rev-vdW-DF2 run on Cl-substituted IrSi(011) (Si-terminated, one Si → Cl, site depth 2.7 Å), axes b < a < c (remark: this method missed its lab check on pure metals; a whole plane shifted sideways, so it may depend on the slab's size) finished: formation energy of substitutional Cl on the Si site relative to HCl(g) − 1/2 H2(g) and Si(s) = 4.60 eV
HSE06 (relaxed in HSE06) run on substitutional F at the O site in a-InGaZnO with In:Ga:Zn = 1:3:2, at an O site originally bonded to Ga at 1.87 Å, In at 2.07 Å, In at 2.07 Å, Fermi level at the conduction band minimum, against ½F2 and ½O2 (remark: a learned potential made the glass; not checked against measurements; one site in one model; the ion has left its site, so it's more like an interstitial near a neutral vacancy) finished: E_form, charge state -1 = -0.01 eV
HSE06 hybrid DFT run on monoclinic zirconia, substitutional Cl on the O site neighboring substitutional N on the O site, in its lowest form at each charge (remark: not checked against measurements) finished: V_rel (q = 0) = 6.1 Å3, slope of the defect formation energy versus biaxial strain in the (001) plane (tensile positive) for charge state 0 = -265 meV/%, ∂E_form/∂ε for [100] uniaxial loading with free lateral relaxation, tensile strain positive, charge 0 = -27 meV/%
r²SCAN+rVV10 run on 180° DW on (100) in o-Hf0.5Zr0.5O2 (Pca21), with the tetragonal pattern reversed and the polar layers shifted by half a cell, cations ordered in planes that alternate along c (remark: not checked against measurements; the cell's two walls differ) finished: γ_DW = 820.5 mJ/m², domain-wall migration barrier for a one-step shift of the whole wall, with O staying in its cation tetrahedron = 285.6 mJ/m², critical field for rigid domain-wall motion at 0 K with oxygen remaining in its cation tetrahedron = 24 MV/cm
r²SCAN+rVV10//rev-vdW-DF2 run on the reaction H2O* + Cl* → HCl* + OH* on Si-terminated tetragonal MoSi2(112) (remark: not checked against measurements) finished: ΔE_rxn (species adsorbed separately) = 0.40 eV
HSE06 ΔSCF on r²SCAN geometries run on 4H-silicon carbide, Ta interstitial, 4H polytype, charge -1, atom: Ta with 6 C at 2.21 to 2.38 Å and 6 Si at 2.27 to 2.41 Å, part of the defect (remark: such values missed their lab check, which had only other elements; the frozen core may make Ta's shifts 10 to 20% too large) finished: Ta 4f core-level shift with respect to Ta_Si in the +1 charge state = -5.06 eV
TASK on r²SCAN geometries run on SiGe (F-43m) with Al on 6.25% of the Ge sites (1.5×10²¹ cm⁻³), ordered alloy, periodic array of neutral dopants, at the undoped r2SCAN lattice, no spin-orbit coupling (remark: not checked against measurements) finished: energy separation of the L valley from the lowest conduction band minimum in the undoped crystal = 0.541 eV
rev-vdW-DF2 run on Ta(CH3O)5 on Al-terminated Al3Ta(110) with a preadsorbed CH3 density of 7.5 × 10¹⁴ cm⁻², 1.86 nm² cell finished: d_max(Ta-O) within the adsorbate = 1.95 Å, d_max(C-O) within the adsorbate = 1.42 Å
LDA on r²SCAN+rVV10 geometries run on a vacancy of O at the 180° domain wall on (100) in polar orthorhombic (Pca21) HfO2, with the tetragonal pattern reversed and the polar layers in register, charge +1, defect at (0.25, 0.75, 0.25) of the non-polar parent's cell, 3-fold O site, one defect per 51 Å² of wall, wall moving with oxygen crossing the cation plane (remark: not checked against measurements) finished: activation energy for motion of an equal area of pristine domain wall = 0.124 eV
ωB97M(2) with measured sublimation enthalpies run on the reaction 1/2 [RhCl(PF3)2]2(g) → Rh(s) + 2 PF3(g) + 1/2 Cl2(g) (remark: the same calculation in ωB97M-V missed its lab check) finished: reaction enthalpy ΔH at T = 298 K = 2.08 eV
DFT (PBEsol) run on antipolar Pbca HfO2 co-doped with 3.12% Al on the cation sublattice and 1.56% F on the anion sublattice, stress-free, one quasi-random Hf31AlO63F cell (remark: not checked against measurements) finished: total energy difference with respect to the polar Pca2_1 polymorph = -8.1 meV per formula unit
ωB97M-V//ωB97X-D3(BJ) run on the gas-phase ion-pair formation e⁻ + MgBr → Mg⁺ + Br⁻ + e⁻ (remark: not checked against measurements) finished: minimum energy thermochemically required for the reaction at 0 K = 6.85 eV
r²SCAN+rVV10 run on a-SiO2 slab with 4.1 surface OH per nm², reaction O-H* + RuO4 → O-RuO3(OH)* at a full inhibitor layer of trimethoxy(propyl)silane (bound by Si(nPr)(OMe)3 + H* → SiC5H13O2* + CH4O; 2.8 per nm²), 1.45 nm² cell (remark: an unconfirmed saddle; one patch of a glass that a learned potential made; the slab has a lower form) finished: Bader charge on the reacting H atom in the transition state = 0.66 e, Bader charge on the reacting Ru atom in the transition state = 2.43 e
r²SCAN+rVV10 on r²SCAN geometries run on K_i in amorphous Al2SiO5, charge +1, Fermi level at mid-gap, mean over cells' lowest sites (remark: not checked against measurements; a learned potential made the glass) finished: heat of solution relative to bulk K = -2.66 eV, solution energy with a gas-phase K atom as reference = -3.58 eV
r²SCAN+rVV10//rev-vdW-DF2 run on Al(CH3CH(CH2)CH3)3Cl/γ-TiAl(110) (Al-terminated) (remark: the same calculation in rev-vdW-DF2 missed its lab check; the slab's lower magnetic state isn't used) finished: reaction energy to form it from solid aluminum and gaseous CH4, HCl and H2 = 6.03 eV
B3LYP-D4/C-PCM with no outer waters run on [As(C2H4NO2)(OH)2] in aqueous solution, seesaw, singlet, ligand bound by 1 amine N and 1 carboxyl O; ligand, in any protonation state: glycinate finished: max. harmonic vib. freq. = 3763 cm⁻¹
LAK on r²SCAN geometries run on amorphous InGaZnO4, O atom (bonded to 1 In, 1 Ga and 1 Zn at 1.84 to 2.13 Å), defect-free, quenched sample 8 (remark: such values missed their lab check; a learned potential made the glass; the sign means little, as η is near 1) finished: oxygen-17 quadrupolar coupling C_Q = 3.31 MHz
B2GP-PLYP-D3(BJ)//ωB97X-D3(BJ) run on gaseous MoEtCl⁻, sextet, rearranged, anion of: chloro(ethyl)molybdenum finished: ΔE_el(sextet → quartet) = 0.46 eV
rev-vdW-DF2 run on Ir(cyclo[CCHCHCHCH]) adsorbed on Ir(211) finished: Bader charge on the adsorbate (net) = -0.24 e, ΔΦ_ads at an area of 1.09 nm² per adsorbate = -0.74 eV, highest-frequency harmonic mode of the adsorbate = 3108 cm⁻¹
r²SCAN+rVV10//rev-vdW-DF2 run on adsorbed O2 on Ru(10-11) (remark: the same calculation in rev-vdW-DF2 missed its lab check on binding energies; some starts fell apart, so it may be short-lived) finished: Gibbs adsorption energy within the harmonic approximation at 200 °C and 10 Pa = -1.20 eV, Gibbs adsorption energy within the harmonic approximation at 300 °C and 10 Pa = -0.96 eV, Gibbs adsorption energy within the harmonic approximation at 400 °C and 10 Pa = -0.72 eV
transition-state theory on HSE06-D3(BJ)//r²SCAN+rVV10 (no better than guessing on published processes) run on (100) face of Cu2O with 5.6 bridging OH groups per square nanometer, as a model of natively oxidized copper, against methylated amorphous SiO2 with 2.8 Si-CH3 and 1.4 OH groups per square nanometer, as a model of SiOCH, initial uptake of bis(ethylcyclopentadienyl)ruthenium after the inhibitor acetylacetone (enol) (100 Pa; a full layer wherever it stays), precursor at 10 Pa (remark: r2SCAN+rVV10 missed its lab check on sticking probabilities; first steps on ideal surfaces, not a film's selectivity; one patch of a glass that a learned potential made; the slab may have a lower form; this approach missed its lab check on selectivity; uptake on SiOCH may be too high; uptake on oxidised Cu may be too low) finished: log10 of the uptake rate on oxidised Cu over that on SiOCH at 250 °C = -15.1, log10 of the uptake rate on oxidised Cu over that on SiOCH at 350 °C = -12.8
B2GP-PLYP-D3(BJ)//ωB97X-D3(BJ) run on reaction WO(OH)2(g) + e⁻ → W(OH)2⁺(g) + O(g) + 2e⁻ (remark: not checked against measurements) finished: minimum energy thermochemically required for the reaction at 0 K = 14.72 eV
RPBE at r²SCAN's lattice run on zinc oxide, substitutional P on the Zn site, charge +3, C3v symmetry (remark: further local modes may be missing) finished: interatomic distance d_P–O from the defect P, averaged over 4 adjacent O atoms = 1.580 Å
optB88-vdW//r²SCAN+rVV10 run on bare W(110), MoCl5 adsorbed on a full inhibitor layer of isopropanol (bound by iPrOH → C3H7O* + ½ H2; 4.0 per nm²), 1.48 nm² cell (remark: not checked against measurements; the inhibitors move aside, over an unknown barrier) finished: molecular adsorption energy (negative if bound) = -4.17 eV